compound	symmetry	case	theory	remark	result
corundum (Al$_2$O$_3$)	-	Si-Ga pair (Si$_{Al}$–Ga$_{Al}$), charge 0, spin 1/2, about C3 symmetry, nucleus: O with 4 Al at 1.86 to 2.00 Å, 3.09 Å from the atom with the most spin, mean of 3 alike	DD-PBE0 on HSE06 geometries	this charge is never the stable one	isotropic ¹⁷O hyperfine coupling a -7.04 MHz; axial ¹⁷O hyperfine coupling b (A∥ = a + 2b) -0.63 MHz; quadrupole coupling eQVzz/h of ¹⁷O 2.27 MHz; net spin on the atom (in its Voronoi cell) 0.007 electrons
silicon dangling bond back-bonded to three silicon atoms near the interface of HfSiO$_4$ with Si(001)	-	0.6 Å into the Si from interface 1, the upper (001) face of Si against HfSiO4, total charge 0, reaction: Si• + H2 → Si-H + H	r2SCAN+rVV10	one path at one site in one model; the same calculation in HSE06 missed its lab check	reaction energy from separated reactants to separated products 1.21 eV
bare Cu(110)	-	ordered monolayer of the thiol C10H5F17S (R-SH → RS* + ½ H2, R = 1H,1H,2H,2H-perfluorodecyl), 3.19 molecules per nm², 2 per cell	optB88-vdW on rev-vdW-DF2 geometries	not checked against measurements; noisy by about 0.05 eV	work function of the uncoated surface 4.78 eV
Zn2SnO4 (P4122) with Mo on 3.12% of the Zn sites (7.7×10²⁰ cm⁻³)	-	periodic array of neutral dopants, site beside 6 O, at the undoped r2SCAN lattice, no spin-orbit coupling	TASK on r2SCAN geometries	the same calculation in HSE06 missed its lab check	computed change in the band gap (undoped host with as many electrons in jellium) -0.028 eV; rise of the absorption edge (undoped host with as many electrons in jellium) 0.858 eV; optical effective mass (undoped host with as many electrons in jellium) 0.414 m_e; unscreened plasma energy (undoped host with as many electrons in jellium) 1.60 eV
non-crystalline Ga-Zn oxide of metal composition Ga:Zn = 1:5	-	O atom (bonded to 3 Zn; 2.91 Å from the defect) at an O vacancy holding one H (charge -1; as H on metal; the missing O was bonded to 4 Zn; nearest metals Zn at 1.6 Å, Zn at 1.8 Å, Zn at 1.8 Å, Zn at 2.5 Å and Zn at 3.4 Å)	r2SCAN meta-GGA	not checked against measurements; a learned potential made the glass; metals trap two of the electrons, and in HSE06 such forms are almost never as stable as charge +1; without the cell's charged background, about 0.2 eV higher per unit of positive charge; with the core hole its sign may differ	initial-state O 1s binding-energy shift (relative to its element's mean in the defect-free film) -0.96 eV; initial-state O 1s binding-energy shift (relative to the same atom without the defect) -0.04 eV
amorphous In-Ga-Zn oxide (In:Ga:Zn = 2:3:1)	-	nearest metal to an H on metal at interstitial H (charge -1)	HSE06 ΔSCF on r2SCAN geometries	not checked against measurements; a learned potential made the glass; most sites include a lasting rearrangement of the glass; most sites probably have a lower form	scatter (1σ) of the core-level Ga 2p binding-energy shift (over 15 sites where that is Ga) 0.28 eV
heavily doped GaSb (F-43m) with 3.12% substitution of Sb by Te ([Te] = 5.5×10²⁰ cm⁻³)	-	non-SOC calculation, ordered array of charge-neutral dopants, undoped r2SCAN+rVV10 cell parameters	r2SCAN meta-GGA	not checked against measurements	number of free electrons per dopant 1
reactant complex (RC) of the protolysis Ti(OH)$_3$Br(g) + H$_2$O(g) → Ti(OH)$_4$(g) + HBr(g)	-	calculated as a singlet	r2SCAN-D4//ωB97X-D3(BJ)	not checked against measurements	enthalpy at 298 K relative to the separated reactants -40.4 kJ/mol
V_Ga near the Al$_2$SiO$_5$/GaN(0001) interface	-	4.1 Å into the GaN from interface 2, the N face, (000-1), of GaN against Al2SiO5, at a site bonded to 4 N, Fermi level at the VBM of GaN, against α-Ga	r2SCAN meta-GGA	one site in one model; not checked against measurements	formation energy (charge +1) 6.95 eV; formation energy (charge 0) 7.44 eV; formation energy (charge -1) 8.48 eV; formation energy (charge -2) 9.90 eV
ferroelectric LiTaO3	R3c	vanadium (V, which isn't a vacancy) on Ta's site	r2SCAN with HSE06 band edges	this method missed its lab check on levels	zero phonon line (hole capture at charge -1) 3.32 eV; relaxation energy (hole capture at charge -1) 1.07 eV; mean phonon energy (hole capture at charge -1) 76 meV; lower bound on the Huang Rhys factor (hole capture at charge -1) 14.0; classical barrier to nonradiative capture (hole capture at charge -1) 1.18 eV; emission width at 300 K (hole capture at charge -1) 0.71 eV
NbAs	I4$_1$md, no. 109	unsupported 0.68-nm-thick nanosheet with (112) faces, made, asymmetric slab of 6 atomic layers, ordered F adlayer of 3.2 atoms/nm² on the Nb-terminated top surface, T = 300 K, transport along [1$\bar{1}$0]	r2SCAN meta-GGA	not checked against measurements; magnetic here, unlike the bulk, perhaps spuriously; functionals differ widely on its moments; very sensitive to the Fermi level	ballistic conductance per width 0.770 G₀/nm; ballistic conductance per cross-sectional area 0.0879 ×10¹⁵ S/m²; ratio to the bulk's ballistic conductance per area 1.56; ratio to the bulk's conductivity (at the same constant relaxation time) 0.729; share of the ballistic conductance in the majority spin channel 78 %
a-In–Ga–Zn–O with cation ratio In:Ga:Zn = 5:1:6	-	Zn atom (bonded to 4 O; 3.24 Å from the defect) at an O vacancy (charge +2; the missing O was bonded to 2 In and 1 Ga; nearest metals Ga at 1.8 Å, In at 2.4 Å, In at 2.6 Å, Zn at 3.2 Å and In at 3.5 Å)	r2SCAN meta-GGA	such values missed their lab check; a learned potential made the glass	quadrupole coupling C_Q of ⁶⁷Zn 29.6 MHz; field-gradient asymmetry η 0.48
gas-phase abstraction from Ga(C$_2$H$_5$)$_3$ by NH$_2$ to form Ga(C$_2$H$_4$)(C$_2$H$_5$)$_2$ and NH$_3$	-	-	r2SCAN-D4//ωB97X-D3(BJ)	the same calculation in ωB97M-V missed its lab check on activation energies; the saddle lies below the separated products	activation enthalpy at 298 K (from separated reactants, doublet path) -80.0 kJ/mol
4H-SiC	P6$_3$mc, no. 186	S replacing Si, 4H polytype, charge +2, C3v symmetry, local vibrational mode: the 2nd highest of 3, mostly of atoms other than the defect's S, 2-fold degenerate, in a phonon gap	r2SCAN meta-GGA	its lab check passed, but had no case like this	harmonic wavenumber 683 cm-1; harmonic wavenumber (from the fewer displacements used to compare functionals) 686 cm-1; harmonic wavenumber (³⁴S in place of ³²S at the defect's S) 681 cm-1
the reaction SiH2I2* → SiH2I* + I* on Si-terminated NiSi2(111) precovered with 1.7 PF3 per nm²	-	1.15 nm² cell	optB88-vdW//rev-vdW-DF2	the same calculation in rev-vdW-DF2 missed its lab check on clean surfaces' barriers; any barrier to entering the layer is left out; only an estimate, as no saddle converged	energy of the transition state relative to the gas-phase reactant -0.61 eV
isolated Cu atom on Co(0001) precovered with 1/4 monolayer of C	-	-	transition-state theory on r2SCAN+rVV10	not checked against measurements; the added element's arrangement is assumed; the prefactor is assumed, and may be tenfold off	rate per path of hopping in the easiest direction (25 °C) 16 s⁻¹; rate per path of hopping in the easiest direction (100 °C) 4400 s⁻¹; rate per path of hopping in the easiest direction (250 °C) 2.7e+06 s⁻¹; rate per path of hopping in the easiest direction (400 °C) 1e+08 s⁻¹
NH$_2$-terminated α-cristobalite SiO$_2$(101) at 4.9 NH$_2$ nm⁻²	-	etch step (*O)SiF3 + H2O(g) → *OH + SiF3(OH)(g) (H2O breaking the last Si-O back bond; once the site has reacted with 2 HF), cell area 1.63 nm²	r2SCAN+rVV10	not checked against measurements; a better way to the gas may need less; the surface is metastable, as it has a lower form	desorption energy of the gaseous product 0.84 eV
P_Si substituent at a Si dangling-bond site with three C back-bonds near the Al$_2$O$_3$/4H-SiC(0001) interface	-	0.9 Å inside 4H-SiC from interface 1, Al$_2$O$_3$/4H-SiC on the (0001) Si face	TASK	one site in one model; the same calculation in HSE06 missed its lab check	transition level above valence band of 4H-SiC (+1/0) 0.30 eV
amorphous In-Ga oxide (In:Ga = 1:1)	-	O atom (bonded to 2 In and 1 Ga at 1.89 to 2.19 Å), defect-free, quenched sample 7	LAK on r2SCAN geometries	such values missed their lab check; a learned potential made the glass	quadrupole coupling C_Q of ¹⁷O 4.04 MHz
clean hexagonal La$_2$O$_3$(0001) slab	-	ordered monolayer of the carboxylic acid C5H10O2 (R-COOH → RCOO* + H*, R = butyl, H* on a surface anion), grafting density 2.99 molecules/nm², 2 per simulation cell	r2SCAN+rVV10 on rev-vdW-DF2 geometries	this kind of calculation missed its lab check; such changes were mostly too negative; includes a rearrangement of the surface	change in work function on coating (the step in the vacuum level, with no band bending) -0.87 eV
gaseous MeSO3H	-	name: methanesulfonic acid	binary-encounter-Bethe (BEB) theory on G0W0 levels//ωB97X-D3(BJ)	this method missed its lab check	peak total electron-impact ionization cross section 10.4 Å²
reaction Ti(N(CH3)2)3(Cp)* → Ti(N(CH3)2)2(Cp)* + N(CH3)2* on Si-terminated C54-TiSi2(111) precovered with 8.8 Cl per nm²	-	supercell area of 1.82 nm²	harmonic transition-state theory on optB88-vdW//rev-vdW-DF2	the same calculation in rev-vdW-DF2 missed its lab check on clean surfaces' barriers; the surface itself rearranges; counts from the reactant's rearranged layer; the top may be too high, as its layer is in a higher form than the reactant's; may include a further rebuilding of the surface; any barrier to entering the layer is left out; may be too fast, as any rise to the separated fragments isn't counted	log10 of the reaction probability per collision from the gas (300 °C, if the layer doesn't block it) -8.9
AlN	-	Y-B pair (Y$_{Al}$–B$_{Al}$), charge +1, spin 1/2, about Cs symmetry, nucleus: N with 3 Al at 1.91 to 1.94 Å and 1 Y at 2.96 Å, with the most spin	HSE06 hybrid DFT	-	net p spin on the atom (in its PAW sphere) 0.511 electrons
SiO$_2$ on polar-face GaN	-	added F atom (bonded to 1 Ga at 1.76 Å; 0.9 Å into the amorphous SiO2 from the interface at the Ga face (0001) of GaN) at a Ga dangling bond (backed by three N) with added F (charge 0; at the interface at the Ga face (0001) of GaN) in a stack	HSE06 hybrid DFT	one small model of the interface	intrinsic-atomic-orbital (IAO) charge of F (ground state) -0.53 e
pristine Mo(110) slab	-	band of the Si-C stretch of CH3 bonded to Si (one mode per cell) at the reacting site before the step Cl* + SiMe3* → SiMe3Cl (earlier: SiMe3Cl dissociates at its bond to Cl), 1.1 nm² surface cell	DFT (PBEsol)	-	mean length of the stretching bonds 1.898 Å
vitreous Hf$_2$Si$_2$O$_5$N$_2$	-	reaction Hf-N + H2 → Hf-H + H-N of one molecule with one Hf-N bond, at one 2.05 Å bond picked for a low transition state, with the attacked Hf bonded to 4 O and 1 N, and the leaving N to 1 Si and 2 Hf at angles of 99° and 122° to the bond, at the transition state	r2SCAN+rVV10	a learned potential made the glass; the attacked bond doesn't fully break	imaginary wavenumber with the rest of the glass held still 900 cm-1; distance from the attacked Hf to the leaving N 2.14 Å; distance from the attacked Hf to the molecule's attacking H 1.95 Å; distance from the molecule's attacking H to the transferred H 0.98 Å; distance from the leaving N to the transferred H 1.35 Å
slab model of the orthorhombic Pca21 Hf$_{0.5}$Zr$_{0.5}$O$_2$ (100) surface (free-standing, 6 cation layers)	-	polarized along c, alternating planes of hafnium and zirconium, 2 oxygen per 26 Å² of each face exchanged one-to-one for NH	r2SCAN on r2SCAN+rVV10 geometries	not checked against measurements; the bare film is only metastable	energy change from the bare film (per O replaced by NH, taking up NH3 and giving off H2O, negative if favorable) 1.126 eV
gaseous Mo(C2Me2)(CO)5	-	name: (2-butyne)pentacarbonylmolybdenum	binary-encounter-Bethe (BEB) theory on Hartree-Fock orbitals with an ωB97M-V threshold	not checked against measurements	total electron-impact ionization cross section at 8 eV 0.144 Å²; total electron-impact ionization cross section at 10 eV 1.08 Å²; total electron-impact ionization cross section at 12 eV 2.21 Å²; total electron-impact ionization cross section at 15 eV 4.05 Å²; total electron-impact ionization cross section at 20 eV 8.22 Å²; total electron-impact ionization cross section at 30 eV 16.6 Å²
a-In–Ga–Zn–O with cation ratio In:Ga:Zn = 1:4:1	-	O atom (bonded to 1 In, 1 Ga and 1 Zn; 3.51 Å from the defect) at an O vacancy holding one H (charge -1; as H on metal; the missing O was bonded to 1 In and 2 Ga; nearest metals In at 1.8 Å, Ga at 1.8 Å, Ga at 2.4 Å, Ga at 3.2 Å and Ga at 3.3 Å)	r2SCAN meta-GGA	such values missed their lab check; a learned potential made the glass; metals trap two of the electrons, and in HSE06 such forms are almost never as stable as charge +1	quadrupole coupling C_Q of ¹⁷O -3.85 MHz; field-gradient asymmetry η 0.82
V$_2$N	P$\bar{3}$1m, no. 162	vacancy-mediated Ge diffusion, substituting for V, as a complex with a vacant V site	r2SCAN meta-GGA	not checked against measurements; activation energies built on it missed their lab check	migration barrier (within the (001) plane) 3.28 eV; upper bound on the migration barrier (in all three dimensions) 3.36 eV; top of the highest hop in which the guest moves (above the lowest guest-vacancy pair) 3.28 eV
rhombohedral LaAlO3	R-3c	Hf on Al's site next to N on O's site, charge +2, C1 symmetry	r2SCAN meta-GGA	-	bond length N-O (at the defect) 1.534 Å; net spin moment 0 μB
bulk CuCl2	C2/m	etch reaction CuCl2(s) + 2 CNCH3(g) → CuCl2(CNCH3)2(g)	r2SCAN+rVV10	-	overall reaction energy per atom removed -0.21 eV